formula & system & functional & remark & infrared band strength per cell, summed over the two in-plane axes [km/mol] \\
\hline
OH-terminated α-cristobalite SiO$_2$(101) with 4.9 single Si-OH groups per nm² & band of the bend of OH bonded to Si (2 modes per cell) at the reacting site after the step O-H* + Si(nPr)Cl3 → O-Si(nPr)Cl2* + HCl, 1.6 nm² cell & GGA-PBEsol & not checked against measurements; the product may have lower forms; less sure, as it couples to atoms that were held; rough, from few k-points & 230 \\